Computed values

According to RPBE, Fe substituting for Mo in HfZrWMo3 in R3m (1 in 12) has a N(E) within ~0.4 eV of EF of 0.629 states/eV per atom, a spin polarization around the Fermi energy of 6.44 % and a net spin magnetisation per cell of 0.852 Bohr magnetons. According to HSE06, zinc-blende CuCl in F-43m has a calculated bandgap energy of 2.46 eV. In experiments on it, the band gap is 3.4 eV (sphalerite, 4.2 K, direct). At the MACE-MPA-0 (machine-learned potential) level, a neutral Sr vacancy in SrAuSi3 in I4mm (25-atom cell, from the pure elements) shows a defect formation energy of 2.76 eV. According to PBEsol, Nb2W3Mo2 in C2/m, #12 (remark: doubtful: it includes the strain energy of another functional's geometry) has an enthalpy of formation of -0.04 eV per atom. According to RPBE, ordered Al0.5Ga0.5P(001) in Pmmn, #59 (slab thickness = 7.2 Å) has a work function φ of 4.95 eV. At the PW91 level, AlPN2 in C2/m, #12 shows a calculated minimum vertical band gap of 1.616 eV. According to r2SCAN+rVV10, an As-on-Se substitution (site 4 of 4) in TaSSe in P3m1, #156 (doped with 25% arsenic) has a N(E) within ~0.4 eV of EF of 0.704 states/eV per atom. According to PBEsol, the (10-10) surface of hcp Cu in P63/mmc (10.9 Å film) has a surface energy σ of 1.69 J/m^2. Measurements on Cu (Fm-3m) find a mean surface energy of 1.67 J/m².